[r²SCAN+rVV10] a 4-atom Co cluster on monolayer MoTe2, lowest heaped or upright form (remark: an atom lies within the surface): smallest Co-Co separation within the cluster = 2.28 angstrom, shortest bond length to surface Mo = 2.32 angstrom, cluster charge by Bader (QTAIM) partitioning = 0.05 e, net spin magnetisation of the cluster by Hirshfeld partitioning = 6.3 Bohr magnetons, cluster/support interaction energy with the isolated cluster kept at its adsorbed geometry (positive for attraction) = 4.44 eV
[r²SCAN+rVV10] cluster of 5 Co atoms on the bare monoclinic ZrO2(-111) surface, most stable of the structures adsorbed flat (remark: the flat form isn't level): smallest Co-Co separation within the cluster = 2.24 angstrom, shortest bond length to surface O = 1.90 angstrom, cluster charge by Bader (QTAIM) partitioning = 0.51 e, net spin magnetisation of the cluster by Hirshfeld partitioning = 11.0 Bohr magnetons, cluster/support interaction energy with the isolated cluster kept at its adsorbed geometry (positive for attraction) = 6.32 eV